First-principles data

Calculations on WMoS4 in Pmmn with DFT-LDA yield a volume per atom of 17.0 Å³/atom.
Calculations on Ba2SrSn3O9 in P-3m1 with PBE+D3(BJ) yield a volume per atom of 14.5 Å³/atom.